Crystal, Symmetry, System, Functional, Remark, Result
CoWP, Pnma, +1.5% shear strain between [100] and [010], r2SCAN+rVV10, "doubtful: the average over energy may be far from the value at the Fermi level itself, and can even change the other way", density of states within about 0.4 eV of the Fermi energy 0.583 states/eV per atom
ScTaPd2Ga2, Pmc21, -, r2SCAN+rVV10, -, density of states within about 0.4 eV of the Fermi energy 0.629 states/eV per atom
TiAlNb5Ru7, Amm2, -, DFT-PBE, -, density of states within about 0.4 eV of the Fermi energy 0.740 states/eV per atom
NbW3Se8, Imm2, -3% uniaxial strain along [001], GFN1-xTB (tight binding), -, density of states within about 0.4 eV of the Fermi energy 0.318 states/eV per atom; ΔE vs. the undeformed cell 8.400 meV/atom; σ_uniaxial (tensile > 0) -4.784 GPa
CuIn4GaS8, F-43m, +1% biaxial strain in the (111) plane, DFT-PBE, -, density of states within about 0.4 eV of the Fermi energy 0.090 states/eV per atom; ΔE vs. the undeformed cell 1.527 meV/atom; average in-plane stress (σ_xx + σ_yy)/2 (tensile > 0) 1.291 GPa
Hf3CN2, P21/m, -2% biaxial strain in the (001) plane, DFT-PBEsol, -, density of states within about 0.4 eV of the Fermi energy 0.251 states/eV per atom; ΔE vs. the undeformed cell 16.12 meV/atom; average in-plane stress (σ_xx + σ_yy)/2 (tensile > 0) -11.26 GPa
W3MoGe3Si5, P4mm, +1.2% biaxial strain in the (001) plane, DFT-PBE, -, density of states within about 0.4 eV of the Fermi energy 0.160 states/eV per atom
PtNiSi2, P21, -, TPSS, -, density of states within about 0.4 eV of the Fermi energy 0.281 states/eV per atom
SnSiGe8C2, Cm, "+1.6% biaxial strain in the (010) plane, other dimensions held", GFN1-xTB (tight binding), -, density of states within about 0.4 eV of the Fermi energy 0.355 states/eV per atom; ΔE vs. the undeformed cell 6.132 meV/atom; average in-plane stress (σ_xx + σ_yy)/2 (tensile > 0) 2.873 GPa
HfNb2TiO8, Pm, -, DFT-r2SCAN, -, density of states within about 0.4 eV of the Fermi energy 0.438 states/eV per atom
divanadium hydride, I41/amd, -3% biaxial strain in the (001) plane, DFT-r2SCAN, -, density of states within about 0.4 eV of the Fermi energy 0.656 states/eV per atom; average in-plane stress (σ_xx + σ_yy)/2 (tensile > 0) -13.26 GPa
Si8Ge7C, F-43m, -, DFT (LDA), -, density of states within about 0.4 eV of the Fermi energy 0.102 states/eV per atom
WHf3Se5Te3, P3m1, -, DFT-PBE, -, density of states within about 0.4 eV of the Fermi energy 0.339 states/eV per atom
Ta2Mo2SeTe7, Pm, "+2.25% biaxial strain in the (001) plane, other dimensions held", r2SCAN+rVV10, -, density of states within about 0.4 eV of the Fermi energy 0.445 states/eV per atom; ΔE vs. the undeformed cell 12.25 meV/atom; average in-plane stress (σ_xx + σ_yy)/2 (tensile > 0) 3.307 GPa
Ti2RuAl3, I-4m2, +2.4% biaxial strain in the (001) plane, DFT-PBEsol, -, density of states within about 0.4 eV of the Fermi energy 0.580 states/eV per atom; ΔE vs. the undeformed cell 8.638 meV/atom; average in-plane stress (σ_xx + σ_yy)/2 (tensile > 0) 3.993 GPa
Mo4AlS8, F-43m, at 4.5 GPa, AM05, -, density of states within about 0.4 eV of the Fermi energy 0.509 states/eV per atom
ordered AuIn1.5Al0.5, Cmmm, -, DFT-r2SCAN, doubtful, density of states within about 0.4 eV of the Fermi energy 0.276 states/eV per atom
ordered Hf0.75Ti0.25Te2, P2/m, -0.75% biaxial strain in the (001) plane, PBE+D3(BJ), -, density of states within about 0.4 eV of the Fermi energy 0.340 states/eV per atom; ΔE vs. the undeformed cell 1.062 meV/atom; average in-plane stress (σ_xx + σ_yy)/2 (tensile > 0) -0.734 GPa
Ti7NiSi8, Cm, -, WC, -, density of states within about 0.4 eV of the Fermi energy 0.517 states/eV per atom
WMoTa2S8, P3m1, at 2 GPa, DFT-r2SCAN, -, density of states within about 0.4 eV of the Fermi energy 0.313 states/eV per atom
ordered W0.5Mo0.5Si2, Cmme, -, DFT-PBEsol, -, density of states within about 0.4 eV of the Fermi energy 0.119 states/eV per atom
Pt2Ni6GeSi7, Pm, -, DFT-PBEsol, -, density of states within about 0.4 eV of the Fermi energy 0.307 states/eV per atom
NbWS2Se2, Pm, -, PBE+D3(BJ), -, density of states within about 0.4 eV of the Fermi energy 0.380 states/eV per atom
In6AlN5As2, R3m, -, revPBE, -, density of states within about 0.4 eV of the Fermi energy 0.159 states/eV per atom
InAgO, P-42m, -, rev-vdW-DF2, -, density of states within about 0.4 eV of the Fermi energy 0.214 states/eV per atom
NbMo3Te8, P-6m2, -, rev-vdW-DF2, doubtful, density of states within about 0.4 eV of the Fermi energy 0.282 states/eV per atom
In4YAs3N8, P3m1, on the lattice of In4YSc3N8, DFT-PBEsol, -, density of states within about 0.4 eV of the Fermi energy 0.124 states/eV per atom
HfCo6Ge6, P6/mmm, -2.4% biaxial strain in the (0001) plane, DFT-PBEsol, -, density of states within about 0.4 eV of the Fermi energy 0.678 states/eV per atom; average in-plane stress (σ_xx + σ_yy)/2 (tensile > 0) -10.27 GPa
Nb3AsP2, Cm, Cm order with 42% unlike pairs, DFT-PBEsol, -, density of states within about 0.4 eV of the Fermi energy 0.278 states/eV per atom; configurational energy relative to the ordered Cm structure containing 25% unlike pairs 3.942 meV/atom
Zr3Ti3C2N4, Cm, +2% uniaxial strain along [010], DFT-r2SCAN, -, density of states within about 0.4 eV of the Fermi energy 0.336 states/eV per atom; ΔE vs. the undeformed cell 5.583 meV/atom; σ_uniaxial (tensile > 0) 8.146 GPa
luberoite (Pt5Se4), -, -1.5% biaxial strain in the (001) plane, GFN1-xTB (tight binding), -, density of states within about 0.4 eV of the Fermi energy 0.408 states/eV per atom; ΔE vs. the undeformed cell 4.484 meV/atom; average in-plane stress (σ_xx + σ_yy)/2 (tensile > 0) -2.709 GPa
nickel, -, spins alternating (111) planes, DFT-PBEsol, doubtful, density of states within about 0.4 eV of the Fermi energy 2.078 states/eV per atom